First-principles data

| crystal | case | functional | remark | log10 of the desorption rate constant in s⁻¹ (200 °C) | log10 of the desorption rate constant in s⁻¹ (300 °C) | log10 of the desorption rate constant in s⁻¹ (400 °C) |
|---|---|---|---|---|---|---|
| NO adsorbed on Al/Ir-terminated IrAl(110) | - | detailed balance with unit sticking on RPBE//rev-vdW-DF2 | the same calculation in rev-vdW-DF2 missed its lab check on binding energies | 0.1 | 2.9 | 4.8 |
| cyclo-CH2CH2CH2CHCH adsorbed on Mo(111) | - | detailed balance with unit sticking on optB88-vdW//rev-vdW-DF2 | the same calculation in rev-vdW-DF2 missed its lab check on binding energies | 0.4 | 3.5 | 5.6 |
| C2H2 adsorbed on the (110) facet of tetragonal-phase MoSi2 terminated by molybdenum and silicon | - | detailed balance with unit sticking on rev-vdW-DF2 | this method missed its lab check on binding energies | -15.1 | -9.5 | -5.5 |
| Ru(Me-amd)2(CO)2 adsorbed on Ru(10-15) | Me-amd: N,N'-dimethylacetamidinate | detailed balance with unit sticking on r2SCAN+rVV10//rev-vdW-DF2 | the same calculation in rev-vdW-DF2 missed its lab check on binding energies; some starts fell apart, so it may be short-lived | -43.3 | -31.3 | -23.0 |
| CH2CHCHCH2 adsorbed on Rh(111) | - | detailed balance with unit sticking on r2SCAN+rVV10//rev-vdW-DF2 | the same calculation in rev-vdW-DF2 missed its lab check on binding energies; the slab's lower magnetic state isn't used | -10.5 | -5.5 | -2.1 |
| SiH3CH3 on the Ru/Si-terminated CsCl-type RuSi(110) surface | - | detailed balance with unit sticking on optB88-vdW//rev-vdW-DF2 | the same calculation in rev-vdW-DF2 missed its lab check on binding energies | 1.2 | 3.8 | 5.6 |
| NH3 adsorbate on the Co/Si-terminated CoSi2(110) facet | - | detailed balance with unit sticking on RPBE//rev-vdW-DF2 | the same calculation in rev-vdW-DF2 missed its lab check on binding energies | 9.6 | 10.6 | 11.2 |
| SiCl3N(C(CH3)(NCH3))(CH3) on a δ-Ni2Si(100) surface with an outermost Ni layer (Miller indices for b < a < c) | - | detailed balance with unit sticking on rev-vdW-DF2 | this method missed its lab check on binding energies; a lower, chelated state may have been missed; some starts fell apart, so it may be short-lived | 4.7 | 7.2 | 9.0 |
| CO2 adsorbed on the Pt(111) surface | - | detailed balance with unit sticking on rev-vdW-DF2 | this method missed its lab check on binding energies | 12.3 | 12.5 | 12.6 |
| Al(N(CH3)2)(CH3)2 adsorbed on Al/Sc-terminated Al3Sc(111) | - | detailed balance with unit sticking on optB88-vdW//rev-vdW-DF2 | the same calculation in rev-vdW-DF2 missed its lab check on binding energies | 1.9 | 4.9 | 7.0 |
| SiH4 adsorbed on the Si-terminated (112) surface of tetragonal WSi2 | - | detailed balance with unit sticking on rev-vdW-DF2 | this method missed its lab check on binding energies | 11.5 | 11.7 | 11.8 |
| SiHCl3 adsorbate on the Si/Ti-terminated Ti5Si3(0001) facet | - | detailed balance with unit sticking on optB88-vdW//rev-vdW-DF2 | the same calculation in rev-vdW-DF2 missed its lab check on binding energies; the program warned about an electronic state | -10.0 | -5.3 | -2.1 |
| Al(N(CH3)2)2(CH3) adsorbed on Al-terminated γ-TiAl(110) | - | detailed balance with unit sticking on optB88-vdW//rev-vdW-DF2 | the same calculation in rev-vdW-DF2 missed its lab check on binding energies | -7.1 | -2.3 | 1.1 |
| atomic F adsorbed on Si/Ti-terminated C54-TiSi2(131) (axes a < b < c) | - | detailed balance with unit sticking on RPBE//rev-vdW-DF2 | the same calculation in rev-vdW-DF2 missed its lab check on binding energies | -43.2 | -33.2 | -26.1 |
| HMe-amd adsorbed on Al-terminated θ-CuAl2(001) | HMe-amd: N,N'-dimethylacetamidine | detailed balance with unit sticking on rev-vdW-DF2 | this method missed its lab check on binding energies | -1.8 | 2.0 | 4.6 |
| CH3F on N-terminated ε-TaN(10-11) | - | detailed balance with unit sticking on r2SCAN+rVV10//rev-vdW-DF2 | the same calculation in rev-vdW-DF2 missed its lab check on binding energies | 5.5 | 7.1 | 8.3 |
| cyclic CH(SiI3)CHCHCHCH adsorbed on Si-terminated TaSi2(10-12) | - | detailed balance with unit sticking on optB88-vdW//rev-vdW-DF2 | the same calculation in rev-vdW-DF2 missed its lab check on binding energies | 4.9 | 7.5 | 9.3 |
| CF4 adsorbed on the W(110) surface | - | detailed balance with unit sticking on rev-vdW-DF2 | this method missed its lab check on binding energies | 13.5 | 13.6 | 13.6 |
| Al(CH2CHCH2)(CH3)2 adsorbed on Al/Ni-terminated NiAl(110) | - | detailed balance with unit sticking on optB88-vdW//rev-vdW-DF2 | the same calculation in rev-vdW-DF2 missed its lab check on binding energies | 5.1 | 7.4 | 9.0 |
| SiCl4 on Si-terminated NiSi2(111) | - | detailed balance with unit sticking on optB88-vdW//rev-vdW-DF2 | the same calculation in rev-vdW-DF2 missed its lab check on binding energies | 10.8 | 11.6 | 12.1 |
| PF3 adsorbate on the Al/Rh-terminated RhAl(110) facet | - | detailed balance with unit sticking on rev-vdW-DF2 | this method missed its lab check on binding energies | -1.0 | 2.0 | 4.1 |
| Si(CH3)3(N(C(CH3)(NCH(CH3)2))(CH(CH3)2)) adsorbed on Co(0001) | - | detailed balance with unit sticking on r2SCAN+rVV10//rev-vdW-DF2 | the same calculation in rev-vdW-DF2 missed its lab check on binding energies | 6.0 | 8.2 | 9.6 |
| Al(CH3)F2 adsorbed on Al/Co-terminated CoAl(110) | - | detailed balance with unit sticking on r2SCAN+rVV10//rev-vdW-DF2 | the same calculation in rev-vdW-DF2 missed its lab check on binding energies; some starts fell apart, so it may be short-lived; the slab's lower magnetic state isn't used | -1.6 | 1.7 | 4.0 |
| SiH3Br adsorbed on Si-terminated ZrSi2(021) (axes c < a < b) | - | detailed balance with unit sticking on optB88-vdW//rev-vdW-DF2 | the same calculation in rev-vdW-DF2 missed its lab check on binding energies | 10.8 | 11.6 | 12.2 |
| Rh(acac)3 adsorbed on Si-terminated MnP-type RhSi(011) (axes b < a < c) | acac: acetylacetonate | detailed balance with unit sticking on rev-vdW-DF2 | this method missed its lab check on binding energies | 3.3 | 6.4 | 8.6 |
| CH3NH2 adsorbed on the Ni(111) surface | - | detailed balance with unit sticking on rev-vdW-DF2 | this method missed its lab check on binding energies | 5.3 | 7.2 | 8.5 |
| Ni(acac)2 adsorbed on Ni/Si-terminated NiSi(111) | acac: acetylacetonate | detailed balance with unit sticking on rev-vdW-DF2 | this method missed its lab check on binding energies; an adsorbed state has a lower form, perhaps behind a barrier | -6.0 | -1.5 | 1.7 |
| CH4 on Si-terminated Mo5Si3(110) | - | detailed balance with unit sticking on r2SCAN+rVV10//rev-vdW-DF2 | the same calculation in rev-vdW-DF2 missed its lab check on binding energies | 11.1 | 11.1 | 11.2 |
| CH3NHCHCH2 adsorbate on the Co/Si-terminated CoSi(100) facet | - | detailed balance with unit sticking on RPBE//rev-vdW-DF2 | the same calculation in rev-vdW-DF2 missed its lab check on binding energies | 11.9 | 13.0 | 13.8 |
| cod adsorbed on Ir(111) | cod: 1,5-cyclooctadiene | detailed balance with unit sticking on optB88-vdW//rev-vdW-DF2 | the same calculation in rev-vdW-DF2 missed its lab check on binding energies | -1.6 | 2.0 | 4.5 |
| CH2NH on Al-terminated RuAl(100) | - | detailed balance with unit sticking on RPBE//rev-vdW-DF2 | the same calculation in rev-vdW-DF2 missed its lab check on binding energies | 5.6 | 7.7 | 9.1 |